Calculations on MoW3 [Fm-3m] (-2% (001) biaxial strain) with GGA-PBE (remark: doubtful: the k-mesh, or the interpolation on it, may be too coarse) yield a density of states within about 0.2 eV of the Fermi level of 0.509 states/eV per atom and a mean Fermi velocity of 5.554 10⁵ m/s.
With rev-vdW-DF2, we obtain for YCd3 [Fm-3m] a density of states within about 0.2 eV of the Fermi level of 0.337 states/eV per atom, a mean Fermi velocity of 8.034 10⁵ m/s, a shear modulus (Hill average) of 22.38 GPa, a Young's modulus (Hill average) of 59.66 GPa, an elastic constant C11 of 74.37 GPa and an elastic constant C12 of 52.07 GPa.
With GGA-PBEsol, we obtain for Ta2WRu [P4/mmm] a lowest optical phonon at the zone centre (negative if imaginary) of 100.6 cm⁻¹.
With B3LYP, we obtain for Pb2ZrTiO6 [P4/mmm] a calculated band gap of 3.85 eV.
With GFN1-xTB (tight binding), we obtain for WMo3S3Se5 [P3m1] ((0001) biaxial strain, ε_∥ = +2.4%, ε_⊥ = 0) a mean electron effective mass of 0.95 m_e.
Calculations on a two-dimensional crystal of WSeTe (biaxially strained in plane by +4.5%) with GGA-PBEsol yield an energy relative to the unstrained cell of 49.67 meV/atom and a mean in-plane stress, positive in tension of 4.939 N/m.
Calculations on VAl [P-6m2] (+1.5% (0001) biaxial strain) with GGA-PBEsol yield a calculated band gap of 0.00 eV.
With GGA-PBEsol, we obtain for HfMoSe5 [I4mm] a formation energy of -0.20 eV/atom.
With MS2, we obtain for L12 Pt3Sn [Pm-3m] (at a pressure of 2.5 GPa) a density of states within about 0.2 eV of the Fermi level of 0.304 states/eV per atom and a mean Fermi velocity of 3.210 10⁵ m/s.
With PET-OMat-S (machine-learned potential), we obtain for NbTiV2Si4 [Pmmm] (+2% (010) biaxial strain) a volume of 14.4 Å³/atom.
Calculations on HfZrCl8 [P2] with PBE+D3(BJ) yield a lattice constant a of 6.199 Å, a lattice constant b of 7.391 Å, a lattice constant c of 6.324 Å, a density of 3.349 g/cm³, a mean distance to the nearest neighbour of 2.389 Å and a β of the conventional cell of 108.7 °.
Calculations on Sr2SiMnO6 [P-3m1] with GGA-PBEsol (remark: not the ground state) yield a mean electron effective mass of 1.44 m_e.
With GGA-PBE, we obtain for In2WO6 [P42/mnm] (-1% biaxial strain in the (001) plane) a calculated band gap of 1.47 eV.
Calculations on KAlHf2O6 [P4/mmm] (with the lattice vectors of KScHf2O6) with r²SCAN yield a calculated band gap of 0.55 eV.
With WC, we obtain for a two-dimensional crystal of B2PN (biaxially strained in plane by -1.5%) an energy relative to the unstrained cell of 12.99 meV/atom and a mean in-plane stress, positive in tension of -4.004 N/m.
Calculations on WVN2 [Pmm2] with r²SCAN yield a density of 11.56 g/cm³, a mean distance to the nearest neighbour of 2.119 Å, a lattice constant a of 2.760 Å, a lattice constant b of 2.817 Å, a lattice constant c of 4.854 Å and a mean distance from the W site to its 6 nearest neighbours of 2.144 Å.